Calculations on an O atom (bonded to 2 Si at 1.64 to 1.66 Å with an angle of 123°; 2.8 Å from the defect's centre; 3.2 Å into the amorphous SiO2 from the electrode's outer plane) at N on O's site (1.5 Å outside the electrode's outer plane) in a stack of sandwich of non-crystalline SiO2 between molybdenum (110) slabs enriched in oxygen by 1.8 atoms per nm² with PBEsol ΔSCF on r2SCAN geometries (remark: atoms' shifts narrowly missed their lab check; one small model of the interface; the stack has a lower, rebuilt form; the oxide's binding energies are probably too high) yield a Fermi-level-referenced O 1s binding energy (calibrated with one measured line) of 531.90 eV.

Calculations on an O atom (bonded to C and Si, and to Zr of the surface; one of 3 alike) of intact adsorbed Si(OEt)4 on clean m-ZrO2(-111) (adsorption density 0.75 nm⁻²) with r2SCAN ΔSCF on r2SCAN+rVV10 geometries (remark: its lab check passed, but had no case like this) yield an O 1s core-level binding energy (CLBE, from the surface's pre-adsorption vacuum level, aligned to one measured peak) of 537.57 eV, an E_B(O 1s) − E_B(substrate O 1s) of 2.42 eV, an O 1s BE shift from the substrate line (initial-state part only) of 1.32 eV and a final-state contribution to the O 1s core-level shift relative to the substrate peak of 1.10 eV.

Calculations on a surface O atom (bonded to 2 Si, and to Hf of the adsorbate; 0.5 Å below the adsorbate-free surface's top heavy atom) beside intact adsorbed HfCp(NMe2)3 on SiO2 (amorphous, 4.1 surface F per nm²) (adsorption density 0.69 nm⁻²) with r2SCAN ΔSCF on r2SCAN+rVV10 geometries (remark: its lab check passed, but had no case like this; one small patch, and a learned potential made the glass; the surface is metastable, as it has a lower form) yield an O 1s core-level binding energy (CLBE, from the surface's pre-adsorption vacuum level, aligned to one measured peak) of 538.06 eV, an E_B(O 1s) − E_B(substrate O 1s) of -0.74 eV, an O 1s BE shift from the substrate line (initial-state part only) of -0.21 eV and a final-state contribution to the O 1s core-level shift relative to the substrate peak of -0.53 eV.

Calculations on an O atom (bonded to 3 Hf at 2.03 to 2.08 Å; 0.2 Å from the defect's centre; 4.2 Å into the monoclinic HfO2(010) from the electrode's outer plane) at an O vacancy (4.1 Å into the monoclinic HfO2(010) from the electrode's outer plane) in a stack of m-HfO2(010) with TiN(001) top and bottom electrodes and 7.5 additional O atoms per nm² with PBEsol ΔSCF on r2SCAN geometries (remark: atoms' shifts narrowly missed their lab check; one small model of the interface; includes a wider rearrangement of the stack; atoms move off their sites; the defect has rebonded away from its first site; a lower structure may be missing; the oxide's binding energies are probably too high) yield a Fermi-level-referenced O 1s binding energy (calibrated with one measured line) of 530.70 eV.

With HSE06 ΔSCF on r2SCAN+rVV10 geometries, we obtain for a surface O atom (bonded to 3 Hf; 3.3 Å below the adsorbate-free surface's top heavy atom; one of 2 alike) beside intact adsorbed Zr(NMe2)4 on monoclinic HfO2 (-111) surface after fluorination (18.3 × 10¹⁴ F atoms/cm²) (adsorption density 0.76 nm⁻²) (remark: its lab check passed, but had no case like this; the surface is metastable, as it has a lower form; a bond of the surface opens) an O 1s core-level binding energy (CLBE, from the surface's pre-adsorption vacuum level, aligned to one measured peak) of 537.61 eV and an E_B(O 1s) − E_B(substrate O 1s) of -0.34 eV.

With PBEsol ΔSCF on r2SCAN+rVV10 geometries, we obtain for a surface O atom (bonded to Ga, Zn and In, and to In of the adsorbate; 2.0 Å below the adsorbate-free surface's top heavy atom) beside the adsorbed product of the step O-In(acac)2* + H2O → O-In(OH)(acac)* + Hacac (earlier: In(acac)3 binds at O-H and loses acac as Hacac) on a-InGaZnO4 with OH coverage of 6.9 nm⁻² (adsorption density 0.86 nm⁻²) (remark: its lab check passed, but had no case like this; one small patch, and a learned potential made the glass; the surface is metastable, as it has a lower form; the product may have lower forms) an O 1s core-level binding energy (CLBE, from the surface's pre-adsorption vacuum level, aligned to one measured peak) of 535.13 eV and an E_B(O 1s) − E_B(substrate O 1s) of 0.48 eV.

Calculations on a surface O atom (bonded to H and Ti, and to Hf of the adsorbate; 0.5 Å above the adsorbate-free surface's top heavy atom) beside intact adsorbed HfCl4 on hydroxylated anatase TiO2(001), with 4.7 terminal OH per nm² (coverage 0.78 per nm²) with r2SCAN ΔSCF on r2SCAN+rVV10 geometries (remark: its lab check passed, but had no case like this; the real surface's full reconstruction is left out) yield an O 1s core-level binding energy (CLBE, from the surface's pre-adsorption vacuum level, aligned to one measured peak) of 537.65 eV, an E_B(O 1s) − E_B(substrate O 1s) of 2.00 eV, an O 1s BE shift from the substrate line (initial-state part only) of 0.63 eV and a final-state contribution to the O 1s core-level shift relative to the substrate peak of 1.37 eV.

Calculations on an O atom (bonded to N, and to Ga of the surface) of intact adsorbed N2O on clean GaN(10-10) (adsorption density 1.01 nm⁻²) with r2SCAN ΔSCF on r2SCAN+rVV10 geometries (remark: its lab check passed, but had no case like this) yield an O 1s core-level binding energy (CLBE, from the surface's pre-adsorption vacuum level, aligned to one measured peak) of 536.40 eV.

With LAK ΔSCF on r2SCAN geometries, we obtain for an O atom (bonded to 3 Hf at 2.03 to 2.27 Å and 1 La at 2.28 Å; bonded to the added La; 3.4 Å into the amorphous HfO2 from the electrode's outer plane) at La on Hf's site (2.7 Å into the amorphous HfO2 from the electrode's outer plane) in a stack of amorphous HfO2 capacitor with Ti3AlC(001) electrodes (remark: atoms' shifts narrowly missed their lab check; one small model of the interface; the stack's own moments are left out; the oxide's binding energies are probably too high) a Fermi-level-referenced O 1s binding energy (calibrated with one measured line) of 531.09 eV.

With PBEsol ΔSCF on r2SCAN+rVV10 geometries, we obtain for a surface O atom (bonded to H and 2 La, and to Zr of the adsorbate; donating an H bond to O; level with the adsorbate-free surface's top heavy atom; one of 2 alike) beside the adsorbed product of the step O-H* + ZrCl4 → O-ZrCl3* + HCl on hydroxylated h-La2O3(0001) with 10.0 OH nm⁻² (adsorption density 0.83 nm⁻²) (remark: its lab check passed, but had no case like this; one of several forms of this termination; the surface is metastable, as it has a lower form; the product may have lower forms; a little less sure, as it converged slowly) an O 1s core-level binding energy (CLBE, from the surface's pre-adsorption vacuum level, aligned to one measured peak) of 534.65 eV.

Calculations on an O atom (bonded to H and C, and to Si of the surface) of intact adsorbed MeOH on clean 4H-SiC(11-20) surface (adsorption density 0.93 nm⁻²) with PBEsol ΔSCF on r2SCAN+rVV10 geometries (remark: at best metastable, as a reacted form is lower) yield an O 1s core-level binding energy (CLBE, from the surface's pre-adsorption vacuum level, aligned to one measured peak) of 539.24 eV.

Calculations on an O atom (in C5H7O2; bonded to C, and to Al of the surface; accepting an H bond from O; O-C 1.28 Å, O-surface Al 1.86 Å) of reacted acetylacetone (enol) (split into C5H7O2 (on Al) and H (on O)) on hydroxylated (1-102) surface of α-Al2O3 with OH coverages of 4.1 nm⁻² (terminal) and 4.1 nm⁻² (bridging) (adsorption density 0.82 nm⁻²) with HSE06 ΔSCF on r2SCAN+rVV10 geometries (remark: other products may be lower) yield an O 1s core-level binding energy (CLBE, from the surface's pre-adsorption vacuum level, aligned to one measured peak) of 536.89 eV and an E_B(O 1s) − E_B(substrate O 1s) of 1.13 eV.

Calculations on a surface O atom (bonded to 3 In, and to Al of the adsorbate; 0.4 Å below the adsorbate-free surface's top heavy atom) beside the adsorbed product of the step O-H* + AlCl3 → O-AlCl2* + HCl on hydroxylated bixbyite In2O3(111), with 3.4 bridging OH per nm² (coverage 0.56 per nm²) with HSE06 ΔSCF on r2SCAN+rVV10 geometries (remark: its lab check passed, but had no case like this; the product may have lower forms) yield an O 1s core-level binding energy (CLBE, from the surface's pre-adsorption vacuum level, aligned to one measured peak) of 534.55 eV and an E_B(O 1s) − E_B(substrate O 1s) of 0.72 eV.

Calculations on a surface O atom (bonded to H and Zn; accepting an H bond from O; 0.6 Å above the adsorbate-free surface's top heavy atom) beside intact adsorbed SiMe3(NMe2) on hydroxylated (0001) surface of wurtzite ZnO with 5.6 bridging OH groups per nm² (adsorption density 0.92 nm⁻²) with HSE06 ΔSCF on r2SCAN+rVV10 geometries (remark: its lab check passed, but had no case like this; the slab has an unscreened polarization field; the slab's own field lowers the top's lines by roughly 0.2 eV against the substrate's; a bond of the surface opens) yield an O 1s core-level binding energy (CLBE, from the surface's pre-adsorption vacuum level, aligned to one measured peak) of 533.57 eV and an E_B(O 1s) − E_B(substrate O 1s) of 0.45 eV.

With PBEsol ΔSCF on r2SCAN+rVV10 geometries, we obtain for an O atom (in C11H10Co2O5; bonded to C) of the adsorbed product of the step CCTBA → CO* + C11H10Co2O5* (CCTBA dissociates at its Co-C bond) on clean Mo(110) surface (adsorption density 0.89 nm⁻²) (remark: its lab check passed, but had no case like this; the product may have lower forms; a charge-transfer final state, so the main line may lie higher) an O 1s BE (vs. E_F, one-point calibration to experiment) of 532.73 eV.

With LAK ΔSCF on r2SCAN geometries, we obtain for an O atom (bonded to 1 Al at 1.84 Å and 3 W at 2.10 to 2.21 Å; 3.3 Å from the defect's centre; 1.3 Å outside the electrode's outer plane) at an O vacancy (1.4 Å outside the electrode's outer plane) in a stack of amorphous Al2O3 between W(110) electrodes with 6.2 more O per nm² (remark: atoms' shifts narrowly missed their lab check; one small model of the interface; the stack has a lower, rebuilt form; the oxide's binding energies are probably too high) a Fermi-level-referenced O 1s binding energy (calibrated with one measured line) of 531.37 eV.

Calculations on an O atom (in C5H4F3O2, which has no bond to the surface; bonded to C; accepting 2 H bonds from N; one of 2 alike) of reacted trifluoroacetylacetone (enol) (split into C5H4F3O2 (with no bond to the surface) and H (on N)) on β-Si3N4(0001) with 6.0 NH2 and 6.0 NH per nm² (coverage 0.67 per nm²) with PBEsol ΔSCF on r2SCAN+rVV10 geometries (remark: its lab check passed, but had no case like this; other products may be lower) yield an O 1s core-level binding energy (CLBE, from the surface's pre-adsorption vacuum level, aligned to one measured peak) of 535.08 eV.

Calculations on a surface O atom (bonded to H and Ta, and to Zr of the adsorbate; donating an H bond to O; 1.2 Å below the adsorbate-free surface's top heavy atom) beside the adsorbed product of the step O-H* + Zr(NEtMe)4 → O-Zr(NEtMe)3* + HNEtMe on a-Ta2O5 with OH coverage of 4.7 nm⁻² (adsorption density 0.79 nm⁻²) with PBEsol ΔSCF on r2SCAN+rVV10 geometries (remark: its lab check passed, but had no case like this; one small patch, and a learned potential made the glass; the surface is metastable, as it has a lower form; the product may have lower forms) yield an O 1s core-level binding energy (CLBE, from the surface's pre-adsorption vacuum level, aligned to one measured peak) of 536.24 eV and an E_B(O 1s) − E_B(substrate O 1s) of 0.90 eV.

With r2SCAN ΔSCF on r2SCAN+rVV10 geometries, we obtain for an O atom (bonded to N) of intact adsorbed NO on clean Cu(100) surface (adsorption density 0.99 nm⁻²) an O 1s BE (vs. E_F, one-point calibration to experiment) of 530.01 eV.

Calculations on an O atom (in OH; bonded to H, and to Ga of the surface) of the adsorbed product of the step H2O → OH* + H* (H2O dissociates at a bond to H) on clean GaAs(110) (adsorption density 0.74 nm⁻²) with HSE06 ΔSCF on r2SCAN+rVV10 geometries (remark: its lab check passed, but had no case like this; the product may have lower forms) yield an O 1s core-level binding energy (CLBE, from the surface's pre-adsorption vacuum level, aligned to one measured peak) of 535.06 eV.

Calculations on an O atom (bonded to 3 Pd of the surface) of reacted O3 (split into O2 (on Pd) and O (on Pd)) on clean Pd(111) surface (adsorption density 0.95 nm⁻²) with r2SCAN ΔSCF on r2SCAN+rVV10 geometries (remark: other products may be lower) yield an O 1s BE (vs. E_F, one-point calibration to experiment) of 529.41 eV.

With r2SCAN ΔSCF, we obtain for an O atom (bonded to 2 W at 1.99 to 2.11 Å and 1 Hf at 2.04 Å; 2.9 Å from the defect's centre; 1.3 Å outside the electrode's outer plane that the polarization points away from) at N on O's site (1.3 Å outside the electrode's outer plane that the polarization points away from) in a stack of metal–insulator–metal stack of o-Hf0.5Zr0.5O2 and two W(001) contacts, enriched in oxygen by 6.0 atoms per nm² (remark: atoms' shifts narrowly missed their lab check; one small model of the interface; the stack has a lower, rebuilt form; the oxide's binding energies are probably too high) a Fermi-level-referenced O 1s binding energy (calibrated with one measured line) of 530.08 eV.

With r2SCAN ΔSCF, we obtain for an O atom (bonded to 1 Al at 1.71 Å and 1 Ta at 1.90 Å with an angle of 139°; 2.0 Å into the amorphous Al2O3 from the electrode's outer plane) in a stack of amorphous Al2O3 capacitor with TaN(001) electrodes (remark: atoms' shifts narrowly missed their lab check; one small model of the interface; the stack has a lower, rebuilt form; the oxide's binding energies are probably too high) a Fermi-level-referenced O 1s binding energy (calibrated with one measured line) of 530.86 eV.